A primary Ga recoil in GaSb (F-43m, #216) (one 11.9 eV recoil event along [1 1 0.17] in a 144-atom cell at 0 K, 4-fold coordinated by Sb, launched 28° from the vector to a bonded neighbour, initial line of flight passing 0.5 Å from the Ga atom 4.3 Å ahead) was studied in r2SCAN molecular dynamics, where its number of Ga lattice sites left unoccupied equals 1, its number of Sb lattice sites left unoccupied equals 0.00, its residual misplaced atom count (interstitial, shifted or anti-site) equals 3, its number of atoms that replaced another atom of the same element equals 0.00 and its final distance of the primary recoil atom from its original lattice site equals 5.1 Å.